Simulation summary

non-polar orthorhombic (Pbcn) HfO2 with Be on 3.12% of the cation sites and compensating vacancies on 1.56% of the O sites (clamped to the polar phase's (001) plane at -2% biaxial strain, in its own lowest orientation, one quasi-random Hf31BeO63 cell) was studied in HSE06 on r2SCAN+rVV10 geometries (remark: not checked against measurements), where its calculated bandgap (counting any defect levels) equals 5.7 eV.

polar o-HfO2 co-doped on the cation sublattice with Y (9.38%) and V (9.38%) (σ = 0, Hf26Y3V3O64 SQS (one configuration), homogeneous P reversal through P4_2/nmc) was studied in HSE06 on r2SCAN+rVV10 geometries, where its calculated bandgap (at the transition state) equals 3.6 eV.